Calculated properties

Calculations on the Zn-Sn pair (Zn_In–Sn_In) in bixbyite indium sesquioxide [Ia-3] (S = 1/2 center of charge +1 and roughly C1 symmetry, on one In site coordinated by 6 O at 2.19 Å on average and another by 6 O at 2.19 Å on average) with r²SCAN on HSE06 geometries (remark: a lower, rearranged state exists) yield a spin population summed over all In atoms of -0.03 electrons, a spin population summed over all O atoms of 1.02 electrons, a spin population summed over all Sn atoms of 0.00 electrons and a spin population summed over all Zn atoms of 0.01 electrons.